First-principles data

Nb3O19P3Ti2 (P2/c)
functional: r2SCAN
G: 72 GPa
tensile modulus: 179 GPa

O3Zr2 (P-4m2)
functional: r2SCAN
G: 128 GPa
tensile modulus: 327 GPa

BO3Tl (R-3c)
functional: r2SCAN+rVV10
G: 46 GPa
tensile modulus: 126 GPa

CuGe2P3 (Cc)
functional: r2SCAN
G: 59 GPa
tensile modulus: 146 GPa

Au2Hg (Cmcm)
functional: r2SCAN+D4
G: 15 GPa
tensile modulus: 42 GPa

Ti4Ru7As6 (Im-3m)
functional: r2SCAN
G: 84 GPa
tensile modulus: 222 GPa

ClGdI8O23Sn (P1)
functional: r2SCAN+rVV10
G: 16 GPa
tensile modulus: 41 GPa

ScVC (C2/m)
functional: r2SCAN
G: 55 GPa
tensile modulus: 141 GPa